Simulation summary

r²SCAN linear response predicts that orthorhombic CsMn4AsS3 (Cmcm, No. 63) (transition: Néel) has a mean-field Néel temperature T_N from linear-response theory of 1210 K, a paramagnetic Curie temperature θ_p from linear-response theory of -2112 K, a magnon bandwidth from linear-response theory of 134 meV and a linear-response magnon speed of 39.4 km s⁻¹.
r²SCAN linear response gives K3Ta2TcO8F (Cmmm) (transition: Néel) a mean-field Néel temperature T_N from linear-response theory of 1334 K, a paramagnetic Curie temperature θ_p from linear-response theory of -1266 K, a magnon bandwidth from linear-response theory of 289 meV and a linear-response magnon speed of 136.0 km s⁻¹.